Computed values

Q: What does HISS give for substitutional Ga on the Si site (GaSi) (5-fold site) in yttrium niobium iridium silicide Y₂NbIr₄Si₃ (No. 115) (substituted fraction x = 1/12)?
A: The density of states within about 0.4 eV of the Fermi level is 0.411 states/eV per atom.

Task: estimate the GGA-PBEsol result for the (0001) face of hexagonal TbH₃O₃ (7.0 Å thick layer).
Answer: surface energy 0.60 J/m2

Q: What does r²SCAN give for the neutral Br self-interstitial (Brᵢ) in Ba₂CN₂Br₂ (No. 12) (28-atom cell, chemical potentials of the pure elements)?
A: The formation energy is 0.33 eV.

Task: estimate the r2SCANh result for InGaAsSb (No. 156).
Answer: calculated widest gap near the Fermi level 0.688 eV and calculated gap between filled and empty levels 0.688 eV

Task: estimate the optB86b-vdW result for the (112̄0) face of calcium scandium boride CaScB₄ (No. 191) (9.5 Å thick layer).
Answer: work function 3.26 eV

Q: What does PET-OMat-S (machine-learned potential) give for Se substituting for S (4-fold site) in RuCo8S8 (I4/mmm) (1 in 16)?
A: The substitution energy is 0.62 eV.

Q: What does rev-vdW-DF2 give for a neutral Te monovacancy (VTe) (site 1 of 3) in Pb₈Se₃Te₅ (No. 10) (32-atom cell, chemical potentials of the pure elements) (remark: doubtful)?
A: The formation energy is 2.26 eV.

Task: estimate the PET-MAD-S 1.6 (machine-learned potential) result for the yttrium aluminum sulfide Y₄AlS₆ (No. 5).
Answer: formation energy -2.05 eV/atom

Task: estimate the r²SCAN result for the (010) face of In₃Al₂NP₄ (No. 8) (7.8 Å thick layer).
Answer: electron affinity 3.89 eV

Q: What does r²SCAN give for the (110) surface of BaCa4Zn (P4/mmm) (8.1 Å film)?
A: The mean distance to the nearest neighbour is 3.529 Å, the distance between the film's outermost nuclei is 6.551 Å and the shortest distance between two atoms is 3.063 Å.

Q: What does rMS-RPBEl give for the (101̄0) face of intermetallic Mg₂YPd₄Al (No. 166) (6.5 Å thick layer)?
A: The work function is 3.41 eV.

Q: What does mBEEF give for a neutral Li monovacancy (VLi) in sodium lithium manganese sulfide NaLiMnS₂ (No. 1) (30-atom host supercell) (remark: doubtful)?
A: The net spin moment of the cell is 0.403 μB and the largest spin moment on one atom is 4.328 μB.

Task: estimate the r2SCAN+D4 result for the (101̄0) face of intermetallic LaAg₂Zn (No. 166) (7.9 Å thick layer).
Answer: calculated band gap 0.00 eV

Q: What does HISS give for the zirconium titanium carbide Zr₅TiC₆ (No. 12)?
A: The calculated band gap is 0.00 eV.

Q: What does r²SCAN give for intermetallic CsNa₂Li₃Bi₂ (No. 156)?
A: The electron effective mass is 0.09 m_e.

Q: What does LDA give for Ca2Pd6Ga (C2/m)?
A: The density of states within about 0.4 eV of the Fermi level is 0.412 states/eV per atom.

Q: What does r²SCAN give for the (001) face of intermetallic ZnInGa (No. 12) (17.9 Å thick layer) (remark: doubtful: it includes the strain energy of another functional's geometry)?
A: The surface energy is 0.76 J/m2.

Q: What does GGA-PBEsol give for LiHfZrN3 (C2/m) (remark: doubtful: it relaxed to a cell whose proportions differ from the given one's by over 8%)?
A: The electron effective mass is 0.62 m_e.

Task: estimate the GGA-PBEsol result for intermetallic Nb₂VMo (No. 225) (remark: without LO-TO splitting).
Answer: highest zone-center phonon 258 cm-1

Q: What does r²SCAN give for the (11-20) surface of Mg4Pt2InAl (P-6m2) (6.7 Å film)?
A: The mean distance to the nearest neighbour is 2.648 Å, the distance between the film's outermost nuclei is 5.033 Å and the shortest distance between two atoms is 2.416 Å.

Task: estimate the HSE result for the (112̄0) face of Zr₄GeC₂S (No. 187) (8.4 Å thick layer).
Answer: density of states within about 0.2 eV of the Fermi level 0.387 states/eV per atom

Q: What does r²SCAN give for the (100) face of lead tin selenide Pb₃SnSe₄ (No. 139) (6.1 Å thick layer)?
A: The surface energy is 0.13 J/m2.

Q: What does HSE give for a neutral Ba monovacancy (VBa) (13-fold site) in barium bismuth oxide Ba₅Bi₂O₂ (No. 123) (36-atom host supercell)?
A: The calculated widest gap near the Fermi level is 1.017 eV and the calculated gap between filled and empty levels is 0.000 eV.

Task: estimate the PET-OMat-S (machine-learned potential) result for intermetallic Rh₂Ni₂Cu₃ (No. 12).
Answer: volume 12.4 Å³/atom

Task: estimate the MS-B86bl result for a neutral Bi monovacancy (VBi) in Sc₄GaC₂Bi (No. 187) (32-atom cell, chemical potentials of the pure elements) (remark: doubtful: it includes the strain energy of another functional's geometry).
Answer: formation energy 1.29 eV

Task: estimate the GGA-PBEsol result for the (100) face of intermetallic Lu₂Cu₂In (No. 127) (10.9 Å thick layer).
Answer: density of states within about 0.2 eV of the Fermi level 0.782 states/eV per atom

Task: estimate the HISS result for the (112̄0) face of Ba₂CdZnO₂S₂ (No. 156) (4.1 Å thick layer).
Answer: calculated band gap 3.99 eV

Q: What does HSE give for the (110) face of intermetallic Ti₃FeIr₂ (No. 123) (10.3 Å thick layer)?
A: The calculated band gap is 0.00 eV.

Q: What does r²SCAN give for ZrInSb2 (Amm2)?
A: The lattice constant a is 4.324 Å, the lattice constant b is 4.033 Å and the lattice constant c is 11.52 Å.

Task: estimate the vdW-DF2 result for the yttrium gold germanide Y₂Au₃Ge (No. 25).
Answer: density of states within about 0.4 eV of the Fermi level 0.491 states/eV per atom

Task: estimate the HSE result for the (110) face of intermetallic Sc₅Ru₄In (No. 123) (4.5 Å thick layer) (remark: doubtful: it includes the strain energy of another functional's geometry).
Answer: surface energy 1.87 J/m2

Q: What does HSE give for the (11-20) surface of Rh2Sn3 (P63/mmc) (8.3 Å film)?
A: The density of states within about 0.2 eV of the Fermi level is 0.429 states/eV per atom.